First-principles data

Co2Ca2SiN [Immm]
functional: r2SCAN
density of states N(E) averaged over approximately EF ± 0.2 eV: 0.489 states/eV per atom